Simulation summary

1. gas-phase reaction Ru(iPr-amd)2(CO)2 + NH3 → Ru(NH2)(iPr-amd)(CO)2 + HiPr-amd, iPr-amd: N,N'-diisopropylacetamidinato: PBE0-D3(BJ) (remark: not checked against measurements; the saddle lies below the separated products; the barrier from the reactants' complex may be much higher) single-step enthalpy barrier at 298 K from separated reactants 13.8 kJ/mol, activation entropy at 298 K and 1 bar for a single step, relative to separated reactants -171 J/(mol K)
2. monoclinic hafnium dioxide, N replacing O, oxygen site having 3 hafnium neighbours, mean distance 2.08 Å, excess of spin-up over spin-down worth 0 μB at charge +5 and 1 μB at charge +4: DFT (r2SCAN) (remark: it has rearranged away from the named sites; a lower electronic state was found; an unsure charge correction; one charge would lose its carrier to a band; the host also self-traps holes; such barriers missed their lab check, and real ones can be far lower) ΔEb for hole capture, q = +4 (classical, from potential energy curves along the configuration coordinate) 0.40 eV, Marcus hole-capture barrier, q = +4 0.38 eV
3. tetragonal (P42/nmc) phase of Hf0.5Zr0.5O2 with cation-site Gd on 3.12% of cation sites and anion-site F on 1.56% of anion sites, unstressed, disorder represented by a single Zr16Hf15GdO63F quasirandom cell: DFT (r2SCAN) (remark: the same calculation in r2SCAN+rVV10 missed its lab check; functionals disagree widely) mean static relative permittivity at constant strain 88.9, smallest principal component of the clamped static dielectric tensor 18.3, intermediate principal clamped static permittivity ε^S 121.7, highest principal static relative permittivity at constant strain 126.7
4. amorphous InZnO_x (In/Zn = 5/1), O atom (bonded to 3 In; 3.25 Å from the defect) at an O vacancy holding one H (charge -1; as H on metal; the missing O was bonded to 3 In; nearest metals In at 1.9 Å, In at 2.0 Å, In at 2.4 Å, In at 2.7 Å and Zn at 4.0 Å): DFT (r2SCAN) (remark: not checked against measurements; a learned potential made the glass; the structure isn't a minimum in HSE06; it may ionize in a larger cell; metals trap two of the electrons, and in HSE06 such forms are almost never as stable as charge +1; without the cell's charged background, about 0.2 eV higher per unit of positive charge; with the core hole its sign may differ) initial-state O 1s core-level binding energy shift relative to the O average in the defect-free film -0.45 eV, initial-state O 1s core-level shift (CLS) from the same atom's binding energy in the pristine structure 0.05 eV
5. clean W(110), reaction HfCp2Me2 → Hf(C5H5)2Me* + Me* (HfCp2Me2 = bis(cyclopentadienyl)dimethylhafnium) at a full inhibitor layer of pyridine (bound by pyridine → C5H4N* + ½ H2; 4.7 per nm²), less one molecule per cell,, cell footprint 1.48 nm²: rev-vdW-DF2//r²SCAN+rVV10 (remark: not checked against measurements; a product has no bond to the surface, and might desorb) final-state energy with products adsorbed, relative to reactants at infinite separation 0.39 eV
6. amorphous InGaO_x (In/Ga = 3/1), 108 O atoms, quenched, defect-free, sample ID 1: DFT (r2SCAN) (remark: not checked against measurements; a learned potential made the glass) mean initial-state 1s binding energy of the 26 O atoms bound to 2 In and 1 Ga minus that of all O atoms -0.12 eV, mean initial-state 1s binding energy of the 7 O atoms bound to 2 In and 2 Ga minus that of all O atoms 0.43 eV, average initial-state chemical shift in O 1s binding energy for the 14 sites that are 3-fold coordinated by indium, referenced to the mean over all oxygen sites -0.28 eV, mean initial-state 1s binding energy of the 18 O atoms bound to 3 In and 1 Ga minus that of all O atoms 0.16 eV, average initial-state chemical shift in O 1s binding energy for the 33 sites that are 4-fold coordinated by indium, referenced to the mean over all oxygen sites 0.00 eV, mean initial-state 1s binding energy of the 7 O atoms bound to 1 In and 2 Ga minus that of all O atoms -0.08 eV
7. anatase titanium(IV) oxide, interstitial H atom: DD-RSH-CAM (remark: this method missed its lab check on levels) zero-phonon line for hole capture in charge state 0 4.35 eV, relaxation energy for hole capture in charge state 0 0.91 eV, ⟨ħω⟩ (h⁺ capture, initial q = 0) 94 meV, lower-bound Huang-Rhys factor for capture of a hole by the defect with charge 0 9.7, classical nonradiative hole-trapping barrier (defect charge 0 before capture) 3.28 eV, PL band maximum ħω_max for radiative capture of a VBM hole in charge state 0 3.45 eV
8. bare Mo(110), reaction Mo(PhEt)2 → C16H19Mo* + H* (by C-H scission; Mo(PhEt)2 = bis(ethylbenzene)molybdenum) at a full inhibitor layer of butanal (bound by butanal → C4H7O* + ½ H2; 5.9 per nm²), less one molecule per cell,, 1.54 nm² cell: optB88-vdW//r²SCAN+rVV10 (remark: not checked against measurements) transition-state level, with the zero of energy at the separated reactants 1.12 eV, ETS − EIS, with the adsorbed state as initial state (IS) 2.00 eV, change in transition-state energy due to the inhibitor (inhibited − uninhibited, most favorable site on each) 3.98 eV, final-state energy with products adsorbed, relative to reactants at infinite separation 0.32 eV
9. [Ce(H3SiO4)(H2O)7]2+ in water, dodecahedral, doublet, ligand bound by 1 O, protonated at O ×3; ligand, in any protonation state: silicate: ωB97M-V/SMD//B3LYP-D4 with no outer waters HOMO eigenvalue -8.833 eV, LUMO energy (may be a diffuse state) 0.217 eV, solvation free energy (continuum model) -920.2 kJ/mol, dipole moment (origin at the center of mass) 14.75 D
10. a-In–Ga–Zn–O with cation ratio In:Ga:Zn = 1:4:1, O atom (neighbours Ga at 1.82 Å (which has 3 O), Ga at 1.85 Å (4 O), Zn at 2.10 Å (5 O); 3.15 Å from the defect) at an O vacancy (charge +1; the missing O was bonded to 3 Ga; nearest metals Ga at 1.7 Å, Ga at 1.9 Å, Ga at 2.6 Å, Zn at 3.4 Å and Ga at 3.4 Å): DFT (r2SCAN) (remark: a learned potential made the glass; this form is never the stable one in HSE06) s contribution to the local spin moment in the PAW sphere 0.002 electrons, p-orbital spin population in the atom's PAW sphere 0.069 electrons
11. gas-phase ligand exchange Ru(MeCp)2 + AlH3 → RuH(MeCp) + AlH2(MeCp): ωB97M-V//ωB97X-D3(BJ) Eckart tunnelling correction κ for the highest-energy TS at 100 °C 1, Eckart tunnelling correction κ for the highest-energy TS at 200 °C 1, Eckart tunnelling correction κ for the highest-energy TS at 300 °C 1, Eckart tunnelling correction κ for the highest-energy TS at 400 °C 1
12. m-HfO2(001) on a-SiO2, O atom (bonded to 1 H at 0.96 Å and 1 Si at 1.64 Å with an angle of 112°; bonded to the added H; 2.0 Å into the amorphous SiO2 from the interface) at interstitial H (charge +1; 2.2 Å into the amorphous SiO2 from the interface) in a stack: PBEsol ΔSCF on HSE06 geometries (remark: atoms' shifts narrowly missed their lab check; one small model of the interface; includes a wider rearrangement of the stack; includes this model's interface dipole) shift in the oxygen 1s binding energy from its average in the interior of the monoclinic HfO2 in the structure without the defect 2.00 eV, initial-state O 1s binding-energy shift with respect to the mean peak position inside the monoclinic HfO2 without the defect 0.22 eV, O 1s ΔBE, final-state part (ref. mean line inside defect-free m-HfO2) 1.78 eV
13. titanium trialuminide (TiAl3) (I4/mmm), interstitial O atom, H2O/H2 atmosphere at 1 bar per gas, in the absence of compound formation: r²SCAN+rVV10 on rescaled r²SCAN geometries (remark: not checked against measurements; beyond the dilute limit, so only a formal value) log₁₀ ceq (dissolved O atoms per host atom, T = 100 °C) -0.9, log₁₀ ceq (dissolved O atoms per host atom, T = 400 °C) -1.2, log₁₀ ceq (dissolved O atoms per host atom, T = 800 °C) -1.1
14. Ru at the Σ3 (112)[1-10] symmetric tilt grain boundary in fcc Cu, substituting for Cu, 3.19 solute atoms per nm²: DFT (r2SCAN) d_min(Ru-Cu) 2.50 angstrom, net Bader charge of the Ru solute atom -0.21 e, increase in normal expansion over the pure, solute-free grain boundary 0.04 angstrom
15. gas-phase dissociative ionization e⁻ + Hthd → (CH3)3CC(OH)CHCO + tBu⁺ + 2 e⁻, parent molecule: 2,2,6,6-tetramethyl-3,5-heptanedione (enol): r²SCAN-D4//ωB97X-D3(BJ) thermodynamic threshold (T = 0 K) 10.01 eV
16. CH3CH* → CH3* + CH* on Si-terminated IrSi(011) (lattice parameters b < a < c): rev-vdW-DF2 (remark: this method missed its lab check) reaction barrier measured from the adsorbed reactant 1.93 eV
17. reaction Si(OH)3-OZr(OH)3 + HF + H3O⁺ (aqueous Si–O cleavage, Zr silicate cluster model), 3 additional explicit water molecules, 1 M preassociated etchant, associative pathway: ωB97M-V/C-PCM//B3LYP-D4 (remark: this method missed its lab check; includes the metal's uptake of water; the metal may hold too few waters; forms with a further bridge, which can be much lower, were left out) Gibbs free energy of the product complex relative to the separated reactants at 25 °C -95.0 kJ/mol
18. β-Si3N4(0001) covered with NH2 (6.0 nm⁻²) and NH (6.0 nm⁻²), band of the twist of NH2 bonded to Hf and Si (one mode per cell) at the reacting site after the step N-H* + Hf(NMe2)4 → N-Hf(NMe2)3* + HNMe2, cell covering 1.5 square nanometres: DFT-PBEsol (remark: such values missed their lab check in r2SCAN+rVV10; the product may have lower forms) harm. freq. 918 cm-1
19. chromium–tungsten neutral-atom pair in isolation, head-on impact, CM-frame energies, lowest electronic state obtained: scalar-relativistic MP2 (remark: not checked against measurements; lacks spin-orbit coupling, which matters here; less sure, as one determinant describes the pair poorly; far from CCSD(T), as second order isn't enough) distance of closest approach at 1 eV 1.390 angstrom, distance of closest approach at 3 eV 1.372 angstrom, distance of closest approach at 10 eV 1.321 angstrom, distance of closest approach at 30 eV 1.211 angstrom
20. N out-diffusion at the stepped Ir(211) surface, N_sub → N_ads at 1.4 atoms nm⁻², minimum-energy sites, subsurface site taken within the first 2.15 Å: r²SCAN+rVV10 on rescaled rev-vdW-DF2 geometries overall barrier height excluding zero-point energy 0.16 eV
21. helium–aluminum neutral-atom pair in isolation, lowest electronic state found, interaction energy divided by the bare nuclear Coulomb repulsion: scalar-relativistic r²SCAN (remark: not checked against measurements) interatomic screening function at 0.05 Å separation 0.727, interatomic screening function at 0.07 Å separation 0.655, interatomic screening function at 0.1 Å separation 0.565, interatomic screening function at 0.125 Å separation 0.500, interatomic screening function at 0.15 Å separation 0.443, interatomic screening function at 0.2 Å separation 0.352
22. monoclinic ZrO2 (P21/c), vacancy of Zr, charge -1, spin 1/2, about C1 symmetry, nucleus: O with 2 Zr at 1.92 to 1.97 Å, 2.57 Å from the atom with the most spin: hybrid DFT (HSE06) (remark: the state is in doubt) ¹⁷O A-tensor eigenvalue of smallest magnitude -0.70 MHz, ¹⁷O HFC principal value Aii (second largest in magnitude) -1.09 MHz, principal component of A(¹⁷O) with the largest absolute value -10.8 MHz, core-polarisation term of the isotropic ¹⁷O HFCC 2.48 MHz
23. gas-phase reaction MoF5 → MoF4 + F: PBE0-D3(BJ) DH_298 (bond dissociation enthalpy) 383.2 kJ/mol, ΔS_rxn at 298 K and 1 bar 138 J/(mol K)
24. aqueous-phase scission of the germanium–oxygen bond in GeF3-OGe(OH)3 (a molecular model for GeO2) by H3PO4, 1 M etchant, 3 more waters treated explicitly, associative channel: PBE0-D3(BJ)/SMD//B3LYP-D4 (remark: this method missed its lab check; no saddle was found, so a constrained structure stands in for it; in ωB97M-V/SMD it lies below a neighboring minimum, so is no barrier from that side) ΔG at 25 °C from the separated reactants to the first transition state (Ge–O bond formation with hydrogen transfer) 10.5 kJ/mol